DFT results

Calculations on the recoil ejection of MoF from the surface of (100) surface of molybdenum, initially bare, with 7.6 fluorine atoms added per square nanometer (kick along the outward normal to the group MoF as a whole with ligands that it shared with its neighbours, which has 8 Mo-Mo and 1 F-Mo bonds to the surface and whose Mo lies 1.60 Å below the highest atom, 0.79 nm² cell at 0 K, one trajectory after a recoil of 7.767 eV) with r²SCAN molecular dynamics yield a gain in potential energy (at 174.03 fs) of 6.41 eV and a gain in potential energy (at 219.8 fs) of 6.53 eV.
Calculations on one impact of a neutral 5 eV F atom on initially bare Si(100), with buckled dimers (p(2×2)), after adding 13.5 F per nm² (incident along the normal, aimed at a point 0.1 Å from the highest Si atom, on a line that passes 1.30 Å from F 0.8 Å above the top and 1.50 Å from F 0.6 Å above the top, slab at 0 K, depths below the host's highest atom, negative above it) with r²SCAN molecular dynamics (remark: the total energy wasn't well conserved; one trajectory, not a mean) yield a gain in potential energy (at 58.6 fs) of 1.89 eV, a gain in potential energy (at 84.7 fs) of 1.23 eV, a gain in potential energy (at 108.1 fs) of -0.40 eV, a gain in potential energy (at 142 fs) of 1.21 eV, a gain in potential energy (at 198.2 fs) of 0.26 eV and a gain in potential energy (at 223.9 fs) of 0.91 eV.
With r²SCAN molecular dynamics, we obtain for the recoil ejection of HfF3 from the surface of fluorine-modified reconstructed m-HfO₂(001), with O replaced by 2 F (2.8 per 100 Å²) (kick along the outward normal to the group HfF3 as a whole with ligands that it shared with its neighbours, which has 4 Hf-O and 3 F-Hf bonds to the surface and whose Hf lies 1.60 Å below the highest atom, 1.06 nm² cell at 0 K, one trajectory after a recoil of 30.52 eV) a gain in potential energy (at 10.26 fs) of 2.48 eV, a gain in potential energy (at 21.46 fs) of 5.64 eV, a gain in potential energy (at 33.05 fs) of 7.45 eV, a gain in potential energy (at 47.65 fs) of 9.27 eV, a gain in potential energy (at 61.62 fs) of 12.12 eV and a gain in potential energy (at 76.5 fs) of 13.44 eV.
Calculations on one impact of a neutral 5 eV F atom on MoS₂ in the monolayer limit (incident along the normal, aimed at a point 0.1 Å from the highest Mo atom, on a line that passes 1.77 Å from S at the top and 1.80 Å from S at the top, slab at 0 K, depths below the host's highest atom, negative above it) with r²SCAN molecular dynamics (remark: one trajectory, not a mean) yield a gain in potential energy (at 106.8 fs) of 2.95 eV, a gain in potential energy (at 251.5 fs) of 2.56 eV, a gain in potential energy (at 390.4 fs) of 1.46 eV, a gain in potential energy (at 517.7 fs) of 1.38 eV and a gain in potential energy (at 661.4 fs) of 0.84 eV.